According to B2GP-PLYP-D3(BJ)//ωB97X-D3(BJ), the gas-phase dissociative electron attachment e⁻ + RhMeCl → RhMe⁻ + Cl (remark: not checked against measurements; spin-contaminated) has a thermochemical threshold energy at 0 K of 2.62 eV.

At the PBEsol on r2SCAN+rVV10 geometries level, the 4-formula-unit SrTiO3 perovskite supercell with 1 La substituted for Sr and 1 Al for Ti (lowest arrangement found, (001) film clamped to the lattice of SrRuO3, space group P1, pseudocubic axes a ≤ b) (remark: not checked against measurements; for one orientation of the dopants) shows a mean Born effective charge of Ti along a of 6.47 e, a mean Born effective charge of Ti along b of 6.32 e, a mean Born effective charge of Ti along c of 6.59 e, a mean Born effective charge of Al along a of 3.90 e, a mean Born effective charge of Al along b of 3.93 e and a mean Born effective charge of Al along c of 3.99 e.

According to r2SCAN on HSE06 geometries, a Ga monovacancy complexed with a substitutional B impurity at the Ga site in wurtzite GaN (charge -2, spin 1/2, about C1 symmetry, nucleus: N with 1 B at 1.66 Å and 3 Ga at 1.99 to 2.00 Å, 2.5 Å from the atom with the most spin) (remark: in a test radical the isotropic part was over 25% off the all-electron value) has an isotropic ¹⁴N hyperfine coupling a of 18.3 MHz and an axial ¹⁴N hyperfine coupling b (A∥ = a + 2b) of 3.86 MHz.

At the DFT-r2SCAN level, the hydrogen interstitial (H_i) in the vicinity of the bixbyite In2O3(001)–amorphous Al2O3 interface (7.3 Å into the bixbyite In2O3 from interface 1, bonded to 1 O at charge +1, bonded to 2 In at charge -1) (remark: one site in one model; a metastable level in HSE06; the same calculation in HSE06 missed its lab check) shows a transition level above valence band of bixbyite In2O3 (0/-1) of 1.62 eV.

At the harmonic transition-state theory on RPBE//rev-vdW-DF2 level, the reaction CH3CH* → CH2CH* + H* on N/Ti-terminated TiN(100) shows a log10 of the forward rate constant in s⁻¹ (200 °C) of 2.2, a log10 of the forward rate constant in s⁻¹ (300 °C) of 4.1, a log10 of the forward rate constant in s⁻¹ (400 °C) of 5.5 and a log10 of the backward rate constant in s⁻¹ (300 °C, per site at unit coverages) of 2.8.

At the harmonic transition-state theory on r2SCAN+rVV10//rev-vdW-DF2 level, the surface reaction CHC_ads → C2_ads + H_ads on single-crystal Mo(321) (remark: the same calculation in rev-vdW-DF2 missed its lab check on barriers) shows a log10 of the forward rate constant in s⁻¹ (200 °C) of 6.5, a log10 of the forward rate constant in s⁻¹ (300 °C) of 7.7, a log10 of the forward rate constant in s⁻¹ (400 °C) of 8.5 and a log10 of the backward rate constant in s⁻¹ (300 °C, per site at unit coverages) of 3.9.

At the r2SCAN+rVV10 level, BMe3 adsorbed on bare Co(0001) (associative (non-dissociative) adsorption at 1.19 nm⁻²) shows a shortest bond from adsorbate B to surface Co of 2.38 Å, a shortest bond from adsorbate C to surface Co of 2.32 Å, a largest change in B-C bond length on adsorption of 0.052 Å and a largest change in C-H bond length on adsorption of 0.045 Å.

At the rev-vdW-DF2 level, the surface step cyclo[CH(SiI3)CHCHCHCH]* → (Cp)* + SiI3* on the Si-terminated C54-TiSi2(111) surface (remark: this method missed its lab check; a lower path, on which other bonds change too, may exist) shows an activation barrier from the adsorbed reactant of 0.80 eV and an energy of the transition state relative to the gas-phase reactant of -0.18 eV.

According to DFT-HSE06, the Li interstitial in alpha-As2Te3 in C2/m, monoclinic (remark: a lower state may be missing; this method missed its lab check) has a highest stable charge of 1 e and a lowest stable charge of 0.00 e.

At the r2SCAN ΔSCF level, a Zn atom (neighbours O at 1.85, 1.86 and 2.04 Å; nearest metal Ga at 2.94 Å; 2.52 Å from the defect) at an O vacancy (charge +2; the missing O was bonded to 2 In, 1 Ga and 1 Zn; nearest metals Zn at 2.5 Å, In at 2.5 Å, Ga at 2.7 Å, In at 2.8 Å and Zn at 3.1 Å) in amorphous InGaZnO4 (remark: not checked against measurements; a learned potential made the glass; without the cell's charged background, about 0.2 eV higher per unit of positive charge) shows a core-level Zn 2p binding-energy shift (relative to its element's mean in the defect-free film) of 0.57 eV.

At the r2SCAN+rVV10 level, Mo(CO)6 adsorbed on Ge(100)-(2×1), with one Cl on each dimer atom (coverage 0.78 per nm², intact) shows a shortest nonbonded distance from adsorbate C to surface Cl of 3.25 Å and a largest change in Mo-C bond length on adsorption of -0.012 Å.

According to PBEsol on r2SCAN+rVV10 geometries, Be-doped rock-salt MgO (1 Be replacing Mg in 16 formula units) ((001) film clamped to the lattice of TiN, space group Cm, pseudocubic axes a ≤ b) (remark: this method missed its lab check) has an optical permittivity along a of 3.21, an optical permittivity along b of 3.21 and an optical permittivity along c of 3.17.

According to RPBE-D3//r2SCAN+rVV10, MeSH adsorbed on diamond(100)-(2×1), with one H on each dimer atom (associative (non-dissociative) adsorption at 0.99 nm⁻²) (remark: not checked against measurements) has an adsorption energy (negative if bound) of -0.26 eV.

According to B2GP-PLYP-D3(BJ)//ωB97X-D3(BJ), the gas-phase ion-pair formation e⁻ + RuCp(CO)2 → Ru(CO)2⁺ + Cp⁻ + e⁻ (remark: not checked against measurements) has a thermochemical threshold energy at 0 K of 10.15 eV.

At the r2SCAN+rVV10 level, an isolated slab with 8 metal-atom layers built from bulk P21/c HfO2 in the (-101) orientation (HCl uptake: 1 per 35 Å² per face) (remark: the same calculation in HSE06 missed its lab check; sensitive to the arrangement of H; the k-mesh can miss a band edge) shows an ionisation energy (from the bulk band edge, mean of both faces) of 8.14 eV.

According to transition-state theory on optB88-vdW//r2SCAN+rVV10, the reaction AlMe3 → AlMe2* + Me* (AlMe3 = trimethylaluminium) at a full inhibitor layer of (dimethylamino)trimethylsilane (bound by SiMe3(NMe2) → SiC5H14N* + ½ H2; 2.0 per nm²), less one molecule per cell, on clean W(110) (surface cell area 1.48 nm², p = 10 Pa) (remark: not checked against measurements; the product can fall back, so it assumes a further step that takes 1 s; with estimated vibrations) has a log10 of the net rate per site in s⁻¹, ignoring competing reactions (150 °C) of 4.2, a log10 of the net rate per site in s⁻¹, ignoring competing reactions (250 °C) of 3.6 and a log10 of the net rate per site in s⁻¹, ignoring competing reactions (350 °C) of 2.7.

At the rev-vdW-DF2//r2SCAN+rVV10 level, the reaction Mo(CO)6 → Mo(CO)5* + CO (neutral ligand's displacement) on α-cristobalite SiO2(101) surface with a single-silanol density of 4.9 nm⁻² (1.63 nm² surface cell) (remark: not checked against measurements) shows an adsorption energy before reaction (negative if bound) of -0.43 eV, a reaction energy (from the separated reactants to the separated products) of 0.55 eV, a reaction energy (from the separated reactants to the adsorbed products, before desorption) of 0.40 eV and a desorption energy of the gaseous product of 0.15 eV.

At the r2SCAN+rVV10 level, Gd+Ta co-substituted HfO2 with the tetragonal P42/nmc structure (cation-site fractions: 6.25% Gd, 6.25% Ta) (fully relaxed, single Hf28Gd2Ta2O64 SQS) (remark: the tetragonal cell is distorted, and is tetragonal only on average) shows an effective coordination number of O of 3.2 and a mean bond length of O of 2.129 Å.

According to B2GP-PLYP-D3(BJ)//ωB97X-D3(BJ), ion-pair production in the gas phase (e + BOF2 → BOF⁺ + F⁻ + e) (remark: not checked against measurements) has a thermochemical threshold energy at 0 K of 12.75 eV.

At the r2SCAN+rVV10 level, an isolated slab with 6 metal-atom layers built from bulk P21/c HfO2 in the (-111) orientation (Hf-site Dy doping at mid-thickness, 2 Dy and 1 vacant O site per 44 Å² of film, uncapped) (remark: not checked against measurements; the k-mesh can miss a band edge; 4f levels left out) shows an ionisation energy (face with the higher vacuum level) of 6.86 eV, an ionisation energy (face with the lower vacuum level) of 6.34 eV, an electron affinity (face with the higher vacuum level) of 3.38 eV, an electron affinity (face with the lower vacuum level) of 2.86 eV and a computed band gap (counting any surface states) of 3.48 eV.

At the PBE0-D3(BJ) level, the gas-phase reaction Li(dmap) → Li + dmap (dmap: 1-dimethylamino-2-propoxo) shows a Li-O distance to the leaving ligand in the reactant of 1.695 Å, a Li-N distance to the leaving ligand in the reactant of 2.028 Å, a total Wiberg-Mayer bond order to the leaving ligand of 0.29, a Bader charge on the leaving ligand in the reactant of -0.90 e and an electronic dissociation energy to unrelaxed fragments of 427 kJ/mol.

At the B2GP-PLYP-D3(BJ)//ωB97X-D3(BJ) level, the gas-phase dissociative ionization e⁻ + InH3(NMe3) → InH2(NMe3) + H⁺ + 2 e⁻ (remark: not checked against measurements) shows a thermochemical threshold energy at 0 K of 16.69 eV.

According to DFT-r2SCAN, NbN in Fm-3m, cubic (sheared along [110] on (001), cell otherwise free to relax) (remark: in r2SCAN the structure is unstable, or nearly so, even before it's strained) has a volume change (at 38.5% shear strain) of 0.5 %, a volume change (at 42% shear strain) of 0.9 %, a volume change (at 43.7% shear strain) of 1.2 % and a volume change (at 45.5% shear strain) of 1.4 %.

At the r2SCAN+rVV10 level, vanadium on W's site beside a vacancy of Se in free-standing monolayer 2H-WSe2 shows a most stable charge with Fermi level in mid gap of -1 e.

According to DFT-r2SCAN, ZrO2:Ce (Pca2₁, Ce on 6.25% of cation sites) ((001) epitaxial film, biaxial strain of -3%, alloy modelled by one Zr30Ce2O64 SQS, spatially uniform switching where the spacer layers turn polar and the polar layers turn into spacers) (remark: not checked against measurements) has a switching barrier of 35.1 meV per formula unit, an energy of the reversed state relative to the start, with the dopants left in place of 0.0 meV per formula unit and a spontaneous polarization (half the charge switched along c) of 59.3 μC/cm².

At the B2GP-PLYP-D3(BJ)//ωB97X-D3(BJ) level, electron-impact ion-pair formation from gas-phase GeH2(C2H4) producing GeH2⁻ and C2H4⁺ (remark: not checked against measurements) shows a thermochemical threshold energy at 0 K of 10.03 eV.

At the harmonic transition-state theory on RPBE//rev-vdW-DF2 level, the reaction Rh(acac)(cod)* → Rh(cod)* + acac* on Rh(111) precovered with 10.2 H per nm² (1.57 nm² cell, acac: acetylacetonate, cod: 1,5-cyclooctadiene) (remark: DFT didn't follow the whole path; may be too fast, as any rise to the separated fragments isn't counted; the reactant is unbound in this method, so this means little) shows a log10 of the forward rate constant in s⁻¹ (200 °C) of 9.6, a log10 of the forward rate constant in s⁻¹ (300 °C) of 10.3 and a log10 of the forward rate constant in s⁻¹ (400 °C) of 10.8.

According to RPBE on r2SCAN geometries, Ti on Zr's site at the I2 stacking fault on (0001) in Zr in P63/mmc (remark: not checked against measurements) has a segregation energy (on the site nearest the fault plane, negative if bound) of 0.000 eV and a segregation energy (on the lowest site near the fault, negative if bound) of -0.022 eV.

At the optB88-vdW//r2SCAN+rVV10 level, the reaction [C6H6N]* + Mo(C6H6)2 → [C6H6N]Mo(C6H6)* + C6H6 at a full inhibitor layer of aniline (bound by aniline + OH* → C6H6N* + H2O; 4.5 per nm²), less one molecule per cell, on amorphous Al2O3 with 7.2 OH/nm² (1.11 nm² supercell) (remark: not checked against measurements; from a constrained structure, not a true saddle; one patch of a glass that a learned potential made; the slab has a lower form; the true top may be higher) shows an activation barrier (from the adsorbed state) of 2.40 eV.

According to B2GP-PLYP-D3(BJ)//ωB97X-D3(BJ), the gas-phase dissociative ionization e⁻ + GeH(vinyl) → Ge(vinyl) + H⁺ + 2 e⁻ (remark: not checked against measurements) has a thermochemical threshold energy at 0 K of 16.45 eV.

At the PBE0-D3(BJ)/SMD//B3LYP-D4 level, the aqueous cleavage of the Si-O bond of Si(CH3)2F-OSiH3 (a cluster model of a low-k organosilicate) by HF2⁻ (3 further explicit waters, etchant at 1 mol/L, associative path) (remark: this method missed its lab check) shows a Gibbs energy barrier at 25 °C (largest rise from the reactants or any minimum reached first) of 66.6 kJ/mol and a log10 of the Eyring rate per bond in s⁻¹ (25 °C, 1 mol/L of etchant) of 1.1.

At the DFT-r2SCAN level, interstitial Li next to interstitial O in diamond cubic Si in Fd-3m (charge +1, Cs symmetry, local vibrational mode: the highest of 4) shows a share of the mode's kinetic energy (on the defect's O) of 0.81, a share of the mode's kinetic energy (on a Si 1.65 Å from the defect's O, the higher in share of 2 such) of 0.10, a share of the mode's kinetic energy (on a Si 1.65 Å from the defect's O, the lower in share of 2 such) of 0.09 and an angle of the motion from a ⟨111⟩ direction (for the defect's O) of 0 degrees.